PET-OMat-S (machine-learned potential) gives Mo5Nb (Cmmm) an average volume per atom of 16.2 Å³/atom.

LAK predicts that Al8CN4S2Si (Amm2) (-4.5% [100] uniaxial strain) has an electronic density of states near the Fermi level (within about 0.4 eV) of 0.088 states/eV per atom.

PBEsol gives BaCaTe2 (P4/mmm) (on the lattice of BaSrTe2) a bulk modulus K of 28 GPa.

LMBJ gives C4H12Al2B12Cl12 (P2_1/c) (pressure: 2 GPa) a calculated direct gap Eg,dir of 4.161 eV.

mBEEF predicts that PPd3Pt (C2/m) ((001) in-plane biaxial strain of +2%, no out-of-plane cell relaxation) has an electronic density of states near the Fermi level (within about 0.2 eV) of 0.415 states/eV per atom, a strain energy of 15.29 meV per atom and a mean biaxial stress (tension positive) of 7.362 GPa.

PET-OMAD-S (machine-learned potential) gives Al3In4N7 (R3m) a bulk modulus K of 195 GPa.

MACE-MPA-0 (machine-learned potential) gives TlPtBiO6 (P312) an E_f of -0.83 eV per atom.

rVV10 gives BrH3Pb (Cmc2_1) (pressure: 2.5 GPa) a CBM effective mass of 0.26 mₑ.

HSE06 predicts that Pd2Si2Sr (P4/nmm) (remark: without LO-TO splitting) has a highest Γ-point phonon frequency of 286 cm-1.

HSE06 predicts that Ni3P2 (P-4m2) has a calculated Eg of 0.00 eV.

MACE-MPA-0 (machine-learned potential) gives N3Y2Zr (P-3m1) a modulus of rigidity (Hill average) of 131.3 GPa, a modulus of elasticity (Hill average) of 318.8 GPa, a second-order elastic constant C11 of 360.0 GPa, a second-order elastic constant C12 of 95.29 GPa, a second-order elastic constant C13 of 100.2 GPa and a second-order elastic constant C33 of 363.9 GPa.

SevenNet-l3i5 (machine-learned potential) gives Sc6O (P-31m) a lowest zone-centre optic mode frequency (negative when imaginary) of 122.9 cm-1.

PBEsol gives ClNa (R3m) ((11-20) in-plane biaxial strain of +3%, no out-of-plane cell relaxation) a strain energy of 4.115 meV per atom and a mean biaxial stress (tension positive) of 0.975 GPa.

r²SCAN predicts that HfTi2Cr2N5 (R3m) (+2.4% biaxial strain in the (0001) plane) has an electronic density of states near the Fermi level (within about 0.2 eV) of 0.266 states/eV per atom, a near-EF spin polarization of -11.11 %, a maximum spin magnetic moment on a single atom of 2.553 μB, a strain energy of 19.05 meV per atom and a mean biaxial stress (tension positive) of 12.67 GPa.

PBEsol+D3 predicts that BaMgAsH (P4/nmm) has an elastic-constant Debye temperature TD of 293.2 K.

M06-SX gives Nb3TiSi2Sn2 (P-6m2) an electronic density of states near the Fermi level (within about 0.4 eV) of 0.345 states/eV per atom.